Computed values

compound; symmetry; method; plasma frequency [eV]; rms Fermi velocity [×10⁵ m/s]; resistivity times mean free path [×10⁻¹⁶ Ω m²]; lowest plasma frequency [eV]; highest plasma frequency [eV]; resistivity times mean free path along best axis [×10⁻¹⁶ Ω m²]
Bi2Cu2InO4S2; I4/mmm; r2SCAN+rVV10; 1.72; 2.78; 47.5; 0.31; 2.10; 32.2